Calculated properties

r²SCAN+rVV10 run on K2Na2BeP2 in R-3m finished: density ρ = 1.70 g/cc, energy relative to the most stable decomposition products = 50 meV per atom, cohesive energy per atom = 2.62 eV atom⁻¹
r²SCAN+rVV10 run on palladium(IV) chloride in Cmmm finished: density ρ = 3.79 g/cc, cohesive energy per atom = 2.46 eV atom⁻¹, density of states at the Fermi energy = 0.22 per eV per atom
r²SCAN run on Li2SnS2 in P-3m1 finished: density ρ = 3.33 g/cc, energy relative to the most stable decomposition products = 84 meV per atom, cohesive energy per atom = 3.48 eV atom⁻¹
r²SCAN+rVV10 run on K2PdPt2Se4 in Fmmm finished: density ρ = 6.44 g/cc, energy relative to the most stable decomposition products = 26 meV per atom, cohesive energy per atom = 4.01 eV atom⁻¹